Calculated properties

1. trigonal Mg1 S3 Y2 [P-3m1, no. 164]: r2SCAN meta-GGA (remark: doubtful) electronic density of states near the Fermi level (within about 0.4 eV) 0.237 states/eV per atom
2. tetragonal ordered CoGa0.8Al0.2 [P4/mmm, no. 123]: r2SCAN meta-GGA calculated bandgap 0.00 eV
3. trigonal Cr1 N3 Ti2 [P-3m1, no. 164], neutral N vacancy defect (VN) (site 2 of 3), 48-atom supercell, elemental reference states: optPBE-vdW (remark: doubtful: it includes the strain energy of another functional's geometry) formation energy E_f 2.00 eV
4. rhombohedral Ag1 Mg1 Sr1 Zn1(11-20) surface [R3m, no. 160], 7.0 Å thick film: WC electronic density of states near the Fermi level (within about 0.2 eV) 0.447 states/eV per atom
5. orthorhombic palladium diselenide, Zr atom occupying a Pd lattice site (ZrPd), on 1 of 8 sublattice sites: SevenNet-l3i5 (machine-learned potential) substitution energy -1.87 eV
6. trigonal Cd1 Ge1 O6 Te1 [P312, no. 149], N atom occupying an O lattice site (NO), on 1 of 18 sublattice sites: DFT (PBEsol) substitution energy 4.48 eV
7. tetragonal Cu2 Nb1 Zr3 [P4/mmm, no. 123], neutral Nb vacancy defect (VNb), 24-atom simulation cell: DFT (PBEsol) electronic density of states near the Fermi level (within about 0.4 eV) 1.161 states/eV per atom
8. tetragonal Cu1 Se1 Tl1 [P4/nmm, no. 129], neutral interstitial F (F(i)), 24-atom supercell, elemental reference states: vdW-DF2 (remark: doubtful: it includes the strain energy of another functional's geometry) formation energy E_f -3.19 eV
9. tetragonal Al1 Ru2 Ta3(110) surface [P4/mmm, no. 123], 6.3 Å thick film: vdW-DF-C09 (remark: doubtful: it includes the strain energy of another functional's geometry) surface energy γ 2.69 J/m2
10. Pb3CdSn2Te6 [Pm], neutral Sn vacancy (site 1 of 2), 24-atom cell, from the pure elements: HSE06 hybrid DFT (remark: doubtful: it includes the strain energy of another functional's geometry) formation energy E_f 0.97 eV
11. tetragonal I4 Se1 Tl2 [I4/mmm, no. 139]: r2SCAN meta-GGA calculated bandgap 1.33 eV
12. monoclinic Ru1 Zr5(100) surface [C2/m, no. 12], 5.1 Å thick film: r2SCAN meta-GGA E_vac − E_F 3.53 eV
13. triclinic Hg4 Sc1 Y1 [P-1, no. 2]: DFT (PBEsol) (remark: doubtful: the cells may differ in a second way, such as a distortion that only some of them made, so their differences needn't come from the stated change) electronic density of states near the Fermi level (within about 0.4 eV) 0.674 states/eV per atom
14. tetragonal La1 Zr8(001) surface [I4/mmm, no. 139], 6.8 Å thick film: r2SCAN+SOC surface energy γ 1.37 J/m2
15. chalcopyrite zinc tin diarsenide, Ag atom occupying a Zn lattice site (AgZn), on 1 of 8 sublattice sites: PET-OMAD-S (machine-learned potential) substitution energy 1.14 eV
16. trigonal As2 La1 Pt2 Sr1(11-20) surface [P-3m1, no. 164], 8.6 Å thick film: PET-OMat-S (machine-learned potential) surface energy γ 0.94 J/m2
17. orthorhombic platinum digermanide (PtGe2) [Pnnm, no. 58], (110) facet, 4.2 Å thick film: HSE06 hybrid DFT calculated bandgap 0.00 eV [experimental value: bulk PtGe2 (Pnnm): band gap = 0 eV (metallic, no gap)]
18. orthorhombic ordered Mg0.5Zn0.5O [C222, no. 21], neutral O vacancy defect (VO) (site 1 of 2), 24-atom supercell, elemental reference states: MACE-MPA-0 (machine-learned potential) formation energy E_f 5.31 eV
19. tetragonal Ag1 Cu1 La2(110) surface [P4/mmm, no. 123], 13.1 Å thick film: r2SCAN meta-GGA electronic density of states near the Fermi level (within about 0.2 eV) 0.952 states/eV per atom
20. Ti5Hf2C2N5 [C2/m], neutral Hf-on-Ti antisite (site 1 of 3), 42-atom cell: DFT (PBEsol) electronic density of states near the Fermi level (within about 0.4 eV) 0.326 states/eV per atom
21. VW3N4 [Imm2]: OFR2 calculated bandgap 0.00 eV
22. AgSbO3 [C2/m], Bi substituting for Sb, 1 in 6: optB88-vdW (remark: doubtful: it includes the strain energy of another functional's geometry) substitution energy 2.32 eV
23. monoclinic B1 Ba1 Na1 O3 [C2/m, no. 12]: DFT (PBEsol) mean Ba–neighbor distance (17 nearest neighbors) 3.023 angstrom
24. hexagonal C2 In1 Sn1 Y4 [P-6m2, no. 187]: DFT (PBEsol) electronic density of states near the Fermi level (within about 0.2 eV) 0.624 states/eV per atom, G_VRH 42.53 GPa, Hill-averaged Young's modulus 107.8 GPa, elastic tensor component C11 139.4 GPa, elastic tensor component C12 52.99 GPa, elastic tensor component C13 40.74 GPa